clean Ni(111), ordered monolayer of the alcohol C8H18O (R-OH → RO* + ½ H2, R = octyl), 5.5 × 10¹⁴ molecules/cm², 2 per cell; rev-vdW-DF2 (remark: this kind of calculation missed its lab check); monolayer height, measured from the uncoated surface's highest atom to the molecules' highest atom with H omitted 10.9 angstrom
(2×1)-reconstructed Si0.75Ge0.25(001) surface terminated with hydrogen except at the reaction site, band of the Si-Si stretch of SiH3 bonded to Si (mixed with the motion of the slab's own bonds; 2 modes per cell) at the reacting site after the step Si2H6(g) → SiH3* + SiH3* (at the two atoms of one dimer (bare Si and bare Si)), simulation cell of 2.4 nm²; DFT-PBEsol (remark: the product may have lower forms); intensity-weighted ⟨ν̃_harm⟩ 451 cm⁻¹
cubic scandia (space group Ia-3), aluminum-on-scandium substitution, Sc site surrounded by 6 O atoms averaging 2.12 Å away, m_tot(q = 0) = 0 μB, m_tot(q = -1) = 1 μB; r2SCAN + one-dimensional multiphonon theory with HSE06 coupling (remark: one charge would lose its carrier to a band; from an extrapolated curve; such values missed their lab check badly, and real capture can be far faster); σn(T = 300 K) for direct multiphonon capture of an electron at a defect of charge 0 1.1e-22 cm²
clean Ir(111), ordered monolayer of the phosphonic acid C11H26NO3P (R-PO(OH)2 → RPO3H* + ½ H2, R = 11-aminoundecyl), 3.93 × 10¹⁴ molecules/cm², 1 per cell; rev-vdW-DF2 (remark: this kind of calculation missed its lab check; such changes were mostly too negative); work function difference (coated minus uncoated) -3.07 eV
bare anatase TiO2(101), ordered monolayer of the carboxylic acid C12H25NO2 (R-COOH → RCOO* + H*, R = 11-aminoundecyl, H* on a surface anion), 5.17 molecules per nm², 2 per cell; r2SCAN+rVV10 on rev-vdW-DF2 geometries (remark: not checked against measurements); ΔE_rxn per molecule (vs uncoated surface + gas, negative if favourable) -2.34 eV
amorphous mixed oxide of indium, gallium and zinc in the atomic proportions 1:1:2, O atom (bonded to 1 Ga and 2 Zn; 2.93 Å from the defect) at an O vacancy (charge 0; the missing O was bonded to 2 In, 1 Ga and 1 Zn; nearest metals Ga at 1.6 Å, In at 1.9 Å, Zn at 2.3 Å, In at 2.7 Å and Ga at 3.0 Å); DFT-r2SCAN (remark: not checked against measurements; a learned potential made the glass; includes a lasting rearrangement of the glass; with the core hole its sign may differ); O 1s binding energy shift in the initial-state approximation, relative to the O mean in the pristine film -0.30 eV; initial-state ΔBE(O 1s) vs. the same atom without the defect -0.01 eV
amorphous Al2O3 on the (-201) surface of β-Ga2O3, O vacancy with added 2 F (charge 0; 0.9 Å into the amorphous Al2O3 from the interface; nearest its centre are F at 0.9 Å, F at 1.3 Å and Al at 1.6 Å) in a stack; PBEsol on HSE06 geometries (remark: atoms' shifts narrowly missed their lab check; one small model of the interface; the glass has partly ordered); defect-induced initial-state O 1s binding-energy shift for one atom 3.3 Å from the defect center (lower-valued of 2 site types at that distance) -0.31 eV; defect-induced O 1s BE shift without final-state effects (one atom 3.3 Å from the defect center, higher signed value of the 2 site types there) -0.12 eV; defect-induced Ga 2p core-level binding-energy shift without final-state effects, for an individual atom 3.5 Å from the defect centre 0.01 eV; defect-induced O 1s core-level binding-energy shift without final-state effects, for an individual atom 3.7 Å from the defect centre -0.06 eV; defect-induced Al 2p core-level binding-energy shift without final-state effects, for an individual atom 4.0 Å from the defect centre -0.26 eV
amorphous oxide of In and Zn in the atomic ratio 1:5, Zn atom (bonded to 4 O; 3.39 Å from the defect) at an O vacancy holding one H (charge +1; as H on metal; the missing O was bonded to 4 Zn; nearest metals Zn at 1.9 Å, Zn at 2.0 Å, Zn at 2.0 Å, Zn at 2.6 Å and In at 3.0 Å); HSE06 on r2SCAN geometries (remark: such values missed their lab check; a learned potential made the glass); ⁶⁷Zn quadrupole coupling C_Q (eQV_zz/h) 19.3 MHz
HfO2 (space group Pca21), Sr on Hf's site next to Y on Hf's site, charge 0, spin 1/2, about C1 symmetry, nucleus: O with 2 Hf at 2.06 Å, 1 Y at 2.25 Å and 1 Sr at 2.86 Å, 2.61 Å from the atom with the most spin; DFT-HSE06 (remark: a lower, rearranged state exists; the electron may be partly the host's own); ¹⁷O HFC principal value Aii (lowest in magnitude) -2.05 MHz; ¹⁷O principal hyperfine coupling constant (middle by magnitude) -2.30 MHz; largest-magnitude principal value of the ¹⁷O hyperfine tensor -31.8 MHz; core contribution to the ¹⁷O Fermi contact term 8.24 MHz
Mo–O bond cleavage in MoO2(OH)-OMoO2OH (a cluster model of MoO3) by H3PO4 in aqueous solution, 1 M etchant, 2 more waters treated explicitly, bond from the metal to the incoming group forms first; ωB97M-V/C-PCM//B3LYP-D4 (remark: this method missed its lab check; includes the metal's uptake of water; the metal may hold too few waters; forms with a further bridge, which can be much lower, were left out); ΔG(separated reactants → reactant complex) at 25 °C -9.6 kJ/mol; ΔG_TS1 referenced to the separate reactants (Mo–O bond making and H transfer, T = 25 °C) 6.1 kJ/mol; ΔG for forming the first intermediate, with the bond unbroken and a new non-water ligand on the metal, from the separate reactants at 25 °C -42.6 kJ/mol; Gibbs free energy change from the isolated reactants to the second transition state (hydrogen transfer) at 25 °C -7.6 kJ/mol; ΔG of the second intermediate vs. separated reactants (bond intact, new ligand other than H2O on the metal, 25 °C) -14.5 kJ/mol; G_rel of the 3rd TS (Mo-O bond-breaking step, T = 25 °C, zero at isolated reactants) 13.6 kJ/mol
non-crystalline InGaZnO4, reaction Zn-O + NH3 → Zn-NH2 + H-O of one molecule with one Zn-O bond, at one 1.97 Å bond picked for a low transition state, with the attacked Zn bonded to 5 O, and the leaving O to 2 Zn, 1 Ga and 1 In at angles of 91°, 104° and 148° to the bond; PBE0-D3(BJ) on r2SCAN+rVV10 geometries (remark: not checked against measurements; a learned potential made the glass; other bonds change too; the search is unsure in glasses with a metal; includes a lasting rearrangement of the glass); energy of the unreacted molecule adjacent to the bond vs. the isolated molecule and guest-free glass -0.64 eV
near-interfacial V_O in an amorphous ZrO2/Al2O3 bilayer, both layers amorphous, 5.2 Å into the amorphous Al2O3 from interface 1, total charge 0, reaction: the O vacancy + H2 → 2 H on its cations; HISS (remark: one path at one site in one model; not checked against measurements); forward reaction barrier 0.57 eV; energy of the transition state relative to the final state 2.38 eV; energy of the final state relative to the initial state -1.81 eV
SiH2(NHtBu)2 adsorbed on bare β-Ga2O3(010), adsorbed as the whole molecule, 0.49 per square nanometre; r2SCAN+rVV10 (remark: the surface is metastable, as it has a lower form; at best metastable, as a reacted form is lower in r2SCAN+rVV10; a bond of the surface opens); net QTAIM charge of the adsorbate 0.48 e; vacuum-level change caused by the adsorbate -0.62 eV
the reaction Cu(hfac)(cod)* → Cu(cyclo[CCH2CH2CHCHCH2CH2CH])(hfac)* + H* on Al-terminated θ-CuAl2(001) precovered with 3.8 CH3 per nm², 1.83 nm² cell, cod: 1,5-cyclooctadiene, hfac: hexafluoroacetylacetonate; RPBE//rev-vdW-DF2 (remark: the surface itself rearranges; the search may have missed a lower arrangement of the layer; the barrier may be too low, as DFT didn't follow the whole path; the clean surface was searched harder than the layer; the clean surface's value is doubtful; it binds differently on the clean surface); difference in gas-referenced transition-state energy between the covered and clean surfaces (covered − clean) 0.60 eV
hydroxylated bixbyite Y2O3(111), with 3.1 bridging OH per nm², reaction O-H* + SiH3(NiPr2) → O-SiH3* + HNiPr2 (first ligand exchange), 1.94 nm² cell; ωB97M-V//r2SCAN+rVV10 (remark: not checked against measurements); adsorption energy of the reactant before it reacts (negative values mean binding) -1.36 eV; reaction energy ΔE, separated reactants → separated products -0.07 eV; reaction energy at the most stable site found, from separated reactants to separated products -0.97 eV; energy of the adsorbed products relative to the separated reactants, before desorption -0.94 eV; E_des of the gaseous product 0.86 eV
V_OH defect (one H inside an O vacancy) in a-In-W-Zn-O with In:W:Zn = 3:1:2, averaged over sites; HSE06 (relaxed in HSE06) (remark: a learned potential made the glass; not checked against measurements); vacancy-filling energy per H relative to H2 gas, with charge 0 empty and +1 filled and the Fermi energy at the conduction-band minimum (negative if favorable) 0.28 eV; vacancy-filling energy per H relative to H2 gas, with charge +2 empty and +1 filled and the Fermi energy at the conduction-band minimum (negative if favorable) -0.82 eV
Ga vacancy near the SiO2 interface on both polar faces of Al0.25Ga0.75N, interface 1 (SiO2 against metal-polar (0001) Al0.25Ga0.75N), 5.8 Å into Al0.25Ga0.75N, bonded to 4 N; DFT-HSE06 (remark: one site in one model; not converged with the cell's size; an unsure charge correction; this method missed its lab check); defect level (-2/-3) above EV of a-SiO2 3.18 eV; (-2/-3) charge transition level below the CBM of amorphous SiO2 4.29 eV
amorphous In-Ga-Zn oxide (In:Ga:Zn = 1:4:1), Zn atom (neighbours O at 1.96, 2.04, 2.04, 2.07 and 2.25 Å; nearest metal Ga at 3.03 Å; 3.2 Å from the defect) at an O vacancy (charge +2; the missing O was bonded to 1 In, 2 Ga and 1 Zn; nearest metals In at 2.4 Å, Ga at 2.5 Å, Zn at 2.7 Å, Ga at 2.8 Å and Zn at 3.2 Å); DFT-r2SCAN (remark: not checked against measurements; a learned potential made the glass; includes a lasting rearrangement of the glass; without the cell's charged background, about 0.2 eV higher per unit of positive charge; with the core hole its sign may differ); Zn 1s binding energy shift in the initial-state approximation, relative to the Zn mean in the pristine film -0.32 eV; initial-state ΔBE(Zn 1s) vs. the same atom without the defect -0.41 eV
aluminum (space group Fm-3m), cobalt atoms randomly occupying aluminum lattice sites, 12.0 defects per 100 lattice sites, initialized ferromagnetically, no phonons, orientationally averaged, Mott two-current model without spin mixing; PBEsol + Kubo-Greenwood (remark: spin mixing could raise it); electrical resistivity in the T → 0 limit 42.0 μΩ-cm; concentration-normalised residual resistivity of the defects 3.5 μΩ cm per % of sites
reaction NiH(tmeda)Cl* → Ni(tmeda)Cl* + H* on Al-terminated NiAl(100), tmeda: tetramethylethylenediamine; r2SCAN+rVV10//rev-vdW-DF2 (remark: the same calculation in rev-vdW-DF2 missed its lab check); activation barrier relative to the adsorbed reactant 0.61 eV
amorphous mixed oxide of indium, gallium and zinc in the atomic proportions 3:1:2, Zn atom (bonded to 4 O; 3.99 Å from the defect) at interstitial H (charge -1; as a hydroxyl; nearest metals Zn at 2.4 Å, Zn at 2.5 Å, Ga at 2.9 Å, Ga at 3.2 Å and In at 3.3 Å); LAK on r2SCAN geometries (remark: such values missed their lab check; a learned potential made the glass; it may ionize in a larger cell; metals trap two of the electrons, and in HSE06 such forms are almost never as stable as charge +1; includes a lasting rearrangement of the glass; the sign means little, as η is near 1); ⁶⁷Zn quadrupole coupling C_Q (eQV_zz/h) -18.7 MHz
Os-doped 2H-WS2 (P63/mmc) with 4.17% of W sites substituted (7.7×10²⁰ cm⁻³), bulk layered crystal, periodic array of neutral dopants, at the undoped r2SCAN+rVV10 lattice, lowest competing form, site symmetry -6m2; r2SCAN+rVV10 (remark: not checked against measurements); energy relative to the preferred form with site symmetry mm2 0.40 eV; ⟨dNN⟩ around Os 2.386 angstrom; deviation of the osmium position from the ideal site 0.00 angstrom; total spin moment per impurity 1.81 μ_B
reaction ZrCp2Cl2* → ZrCpCl2* + (Cp)* on Al-terminated D023-ZrAl3(110); r2SCAN+rVV10//rev-vdW-DF2 (remark: the same calculation in rev-vdW-DF2 missed its lab check; DFT didn't follow the whole path); activation barrier relative to the adsorbed reactant 1.30 eV; transition-state energy referenced to the vapor-phase reactant 0.26 eV
cristobalite-like germanium diselenide (space group I-42d), bismuth-on-selenium substitution; r2SCAN+rVV10; shortest Bi–Ge bond length, q = +1 2.78 angstrom; displacement of Bi from the lattice site in charge state +1 1.02 angstrom; shortest Bi–Ge bond length, q = 0 2.71 angstrom; displacement of Bi from the lattice site in charge state 0 0.61 angstrom; shortest Bi–Ge bond length, q = -1 2.67 angstrom; displacement of Bi from the lattice site in charge state -1 0.48 angstrom